{"formula": "Ba-Na-Mg-In compound BaNaMg2In2", "sg": "P-3m1", "case": "fixed BaCaMg2In2 cell", "xc": "r²SCAN-L", "mean density of states in a window of roughly ±0.2 eV centred on EF [states/eV per atom]": 0.639}
{"formula": "lanthanum silver oxide (La2Ag2O5)", "sg": "C2/m", "case": "biaxially strained by -4.5% in the (100) plane", "xc": "PBEsol", "mean density of states in a window of roughly ±0.2 eV centred on EF [states/eV per atom]": 0.304, "strain energy [meV per atom]": 43.33, "mean in-plane stress (negative in compression) [GPa]": -10.77}
{"formula": "Zr5Cr", "sg": "P4/mmm", "xc": "r²SCAN+rVV10", "mean density of states in a window of roughly ±0.2 eV centred on EF [states/eV per atom]": 1.220, "electron spin polarization in an energy window around EF [%]": -18.94, "maximum site-projected spin moment [Bohr magnetons]": 2.811}
{"formula": "bismuth copper oxide (BiCuO4)", "sg": "Cmmm", "case": "biaxially strained by +1% in the (001) plane", "xc": "SCAN", "mean density of states in a window of roughly ±0.2 eV centred on EF [states/eV per atom]": 0.375}
{"formula": "hafnium indium oxide (Hf2InO)", "sg": "R3m", "xc": "PBEsol", "mean density of states in a window of roughly ±0.2 eV centred on EF [states/eV per atom]": 0.651, "avg. Fermi velocity vF [10⁵ m/s]": 2.616, "GH [GPa]": 50.39, "E_VRH [GPa]": 135.1, "stiffness matrix element C11 [GPa]": 228.6, "stiffness matrix element C12 [GPa]": 51.97}
{"formula": "Hf-Cu-Ga compound Hf4CuGa", "sg": "I422", "case": "fixed Ta4CuGa cell", "xc": "r²SCAN-L", "mean density of states in a window of roughly ±0.2 eV centred on EF [states/eV per atom]": 1.057}
{"formula": "Ni5GeGa", "sg": "P4/mmm", "xc": "AM05", "mean density of states in a window of roughly ±0.2 eV centred on EF [states/eV per atom]": 0.966}
{"formula": "Pd", "case": "+0.8% uniaxial strain parallel to [111]", "lab value": "unstrained Pd (Fm-3m): plasma energy 6.5 eV (crystalline, Drude range up to 0.16 eV, damping 0.16 eV, optical), plasma energy 5.5 eV, plasma energy 5.67 eV (from infrared Drude fit, optical)", "xc": "rSCAN", "mean density of states in a window of roughly ±0.2 eV centred on EF [states/eV per atom]": 2.165, "avg. Fermi velocity vF [10⁵ m/s]": 2.920, "Drude plasma energy ħω_p averaged over directions [eV]": 7.319, "free-carrier plasma energy in the ab plane [eV]": 7.389, "c-axis Drude plasma frequency [eV]": 7.179, "ρ0λ averaged over transport directions [10⁻¹⁶ Ω m²]": 4.449}
{"formula": "Cu4Ni", "sg": "C2/m", "case": "on the lattice of Cu4Al", "xc": "LDA", "mean density of states in a window of roughly ±0.2 eV centred on EF [states/eV per atom]": 0.430}
{"formula": "TaPt2Se4Te2", "sg": "C2/m", "xc": "rVV10", "mean density of states in a window of roughly ±0.2 eV centred on EF [states/eV per atom]": 0.732, "GH [GPa]": 14.39, "E_VRH [GPa]": 38.39, "Poisson's ratio νH in the Hill approximation": 0.334}
{"formula": "Mn-Pd-Cu compound Mn4Pd3Cu", "sg": "P4/mmm", "xc": "HSE06", "remark": "not the ground state; doubtful", "mean density of states in a window of roughly ±0.2 eV centred on EF [states/eV per atom]": 0.271, "electron spin polarization in an energy window around EF [%]": -3.59}
{"formula": "EuCa3Zn2", "sg": "P4mm", "xc": "PBEsol", "remark": "doubtful", "mean density of states in a window of roughly ±0.2 eV centred on EF [states/eV per atom]": 1.052}
{"formula": "Rh-Pt-Al compound RhPtAl2", "sg": "Pmmm", "xc": "HSE06", "mean density of states in a window of roughly ±0.2 eV centred on EF [states/eV per atom]": 0.219, "avg. Fermi velocity vF [10⁵ m/s]": 9.401}
{"formula": "Ti-Au-Ag-Al compound Ti2AuAgAl2", "sg": "P-6m2", "xc": "r2SCAN", "mean density of states in a window of roughly ±0.2 eV centred on EF [states/eV per atom]": 0.877, "Drude plasma energy ħω_p averaged over directions [eV]": 3.799, "free-carrier plasma energy in the ab plane [eV]": 2.542, "c-axis Drude plasma frequency [eV]": 5.510, "ρ0λ averaged over transport directions [10⁻¹⁶ Ω m²]": 11.24, "ρλ perpendicular to the c-axis [10⁻¹⁶ Ω m²]": 25.16}
{"formula": "WTiSi3C5", "sg": "P3m1", "xc": "LAK", "mean density of states in a window of roughly ±0.2 eV centred on EF [states/eV per atom]": 0.308}
{"formula": "hafnium silicide (Hf2Si)", "sg": "I4/mcm", "case": "biaxially strained by +2.4% in the (001) plane", "xc": "SCAN", "remark": "doubtful", "mean density of states in a window of roughly ±0.2 eV centred on EF [states/eV per atom]": 0.336}
{"formula": "Zr6CuP2", "sg": "P-62m", "xc": "rMS-RPBEl", "mean density of states in a window of roughly ±0.2 eV centred on EF [states/eV per atom]": 0.934}
{"formula": "chromium germanide (CrGe2)", "sg": "I4/mmm", "case": "fixed CrSi2 cell", "xc": "LDA", "mean density of states in a window of roughly ±0.2 eV centred on EF [states/eV per atom]": 0.145}
{"formula": "Ge", "case": "P = 1 GPa", "xc": "GFN1-xTB (tight binding)", "mean density of states in a window of roughly ±0.2 eV centred on EF [states/eV per atom]": 0.026}
{"formula": "Lu-Ti-Ga compound LuTi2Ga4", "sg": "I4/mmm", "xc": "r2SCAN", "mean density of states in a window of roughly ±0.2 eV centred on EF [states/eV per atom]": 0.698}
{"formula": "ScZr3", "sg": "P-6m2", "case": "on the lattice of YZr3", "xc": "mBEEF", "mean density of states in a window of roughly ±0.2 eV centred on EF [states/eV per atom]": 1.068, "avg. Fermi velocity vF [10⁵ m/s]": 2.348}
{"formula": "Sr-Ag-Ga compound Sr2AgGa", "sg": "Fm-3m", "xc": "PBEsol+SOC", "mean density of states in a window of roughly ±0.2 eV centred on EF [states/eV per atom]": 0.795, "avg. Fermi velocity vF [10⁵ m/s]": 4.210}
{"formula": "Hf-W-Al compound Hf3WAl2", "sg": "P-3m1", "xc": "PBEsol+SOC", "mean density of states in a window of roughly ±0.2 eV centred on EF [states/eV per atom]": 0.299}
{"formula": "Sr-Al compound SrAl", "sg": "I4/mmm", "case": "fixed BaAl cell", "xc": "PBEsol", "mean density of states in a window of roughly ±0.2 eV centred on EF [states/eV per atom]": 0.684}
{"formula": "Ti-Ag compound Ti2Ag", "sg": "I4/mmm", "case": "-1% uniaxial strain parallel to [001]", "xc": "LDA", "mean density of states in a window of roughly ±0.2 eV centred on EF [states/eV per atom]": 0.692, "avg. Fermi velocity vF [10⁵ m/s]": 3.267}
{"formula": "PtTiTe3S", "sg": "P3m1", "case": "fixed PtPdTe3S cell", "xc": "r²SCAN+D3(BJ)", "mean density of states in a window of roughly ±0.2 eV centred on EF [states/eV per atom]": 0.564, "electron spin polarization in an energy window around EF [%]": 72.64, "maximum site-projected spin moment [Bohr magnetons]": 0.402}
{"formula": "Ti2CuGe", "sg": "P4/mmm", "case": "+1% biaxial strain in the (001) plane, other dimensions held", "xc": "LDA (VWN)", "mean density of states in a window of roughly ±0.2 eV centred on EF [states/eV per atom]": 1.036, "avg. Fermi velocity vF [10⁵ m/s]": 2.500}
{"formula": "black P", "case": "-0.75% uniaxial strain parallel to [100]", "xc": "HSE06+D3(BJ)", "mean density of states in a window of roughly ±0.2 eV centred on EF [states/eV per atom]": 0.018, "strain energy [meV per atom]": 0.558, "uniaxial normal stress (compression negative) [GPa]": -1.341}
{"formula": "CoCN2", "sg": "P63/mmc", "case": "biaxially strained by -2% in the (0001) plane", "xc": "optB86b-vdW", "mean density of states in a window of roughly ±0.2 eV centred on EF [states/eV per atom]": 0.359, "strain energy [meV per atom]": 5.732, "mean in-plane stress (negative in compression) [GPa]": -4.990}
{"formula": "Ag", "case": "-1% uniaxial strain parallel to [110]", "lab value": "unstrained Ag (Fm-3m): plasma energy 9.1 eV (Drude model parameter)", "xc": "PBEsol", "mean density of states in a window of roughly ±0.2 eV centred on EF [states/eV per atom]": 0.262, "avg. Fermi velocity vF [10⁵ m/s]": 14.20, "Drude plasma energy ħω_p averaged over directions [eV]": 9.240, "ρ0λ averaged over transport directions [10⁻¹⁶ Ω m²]": 8.296, "strain energy [meV per atom]": 0.141, "uniaxial normal stress (compression negative) [GPa]": -0.909}
{"formula": "Pt-Au compound Pt4Au", "sg": "C2/m", "xc": "WC", "mean density of states in a window of roughly ±0.2 eV centred on EF [states/eV per atom]": 1.450}
{"formula": "Ti2As3S", "sg": "P4mm", "xc": "r2SCAN", "remark": "doubtful", "mean density of states in a window of roughly ±0.2 eV centred on EF [states/eV per atom]": 0.292}